DFT results

When Y2TiPd3Ga4 (#115) is calculated with DFT (r2SCAN), the ε′(633 nm) is -12 and the imaginary part of the dielectric function at 633 nm is 17. When La2Ir3PdSb4 (#115) is calculated with DFT (r2SCAN), the ε′(633 nm) is 2.4 and the imaginary part of the dielectric function at 633 nm is 11. When ScTi2NbN4 (#10) is calculated with DFT (r2SCAN), the ε′(633 nm) is -9.9 and the imaginary part of the dielectric function at 633 nm is 3.5. When La2NiRh2 (#64) is calculated with DFT (r2SCAN), the ε′(633 nm) is 4.0 and the imaginary part of the dielectric function at 633 nm is 25.